Calculated properties

At the r²SCAN ΔSCF on r²SCAN+rVV10 geometries level, a surface Hf atom (bonded to 6 O, and to Cl of the adsorbate; 3.2 Å below the adsorbate-free surface's top heavy atom) beside intact adsorbed MoOCl4 on amorphous HfO2 bearing 6.7 OH groups per square nanometer (surface coverage 0.84 nm⁻²) (remark: its lab check passed, but had no case like this; one small patch, and a learned potential made the glass; at best metastable, as a reacted form is lower; a bond of the surface opens; less sure for a transition metal in a compound) shows a core-level Hf 4f7/2 binding-energy shift (relative to the substrate's own line) of 0.58 eV, an initial-state part of the Hf 4f7/2 shift (relative to the substrate's own line) of 0.67 eV and a final-state (screening) part of the Hf 4f7/2 shift (relative to the substrate's own line) of -0.09 eV. According to PBEsol ΔSCF on r²SCAN+rVV10 geometries, a Hf atom (in Br3Hf; bonded to 3 Br, and to 2 O of the surface) of reacted HfBr4 (split into Br3Hf (on O and Si) and Br (on Si)) on dried amorphous SiO2 surface with strained, exposed Si and a free OH density of 1.4 nm⁻² (surface coverage 0.69 nm⁻²) (remark: not checked against measurements; one small patch, and a learned potential made the glass; the surface is metastable, as it has a lower form; other products may be lower; less sure for a transition metal in a compound) has a core-level Hf 4f7/2 binding-energy shift (relative to Hf bonded to 4 Br in gaseous HfBr4) of -1.11 eV.